Co1 H3 Y1 (space group Cmcm) was studied in PBE, where its largest atomic moment equals 0.59 μB, its magnetisation equals 0.00 T and its lead of parallel spins over the best other order equals -33 meV per magnetic atom.
Within r2SCAN, double perovskite Ba2CoReO6 is found to have a volume of 13 Å³ per atom.
Within PBEsol, Al1 F6 In2 Na1 (space group Fm-3m) is found to have a volume of 14 Å³ per atom.
Pb2HgO2Cl2 (space group C2/m) was studied in HSE06, where its computed least direct gap equals 3.34 eV.